| compound | system | functional | remark | binding energy (positive if bound) relative to 2 separate atoms of interstitial H 5.8 Å into the amorphous InGaZn4O7 (Fermi level at the CBM of amorphous InGaZn4O7) [eV] |
|---|---|---|---|---|
| O vacancy with 2 added H atoms near the amorphous HfO₂/amorphous InGaZn₄O₇ interface | in the amorphous InGaZn₄O₇, 0.6 Å away from interface 1 | r²SCAN | one site in one model; a nearby site is lower; a lower state of another sort isn't counted; includes a wider rearrangement of the stack; a lower structure may be missing; not checked against measurements | 0.12 |